First-principles data

Calculations on InHg2CuSe4 (I-4, No. 82) (-0.5% equibiaxial strain in (001)) with DFT (PBEsol) yield a lowest optical-branch frequency at the BZ center (negative for an imaginary mode) of 28.84 cm-1.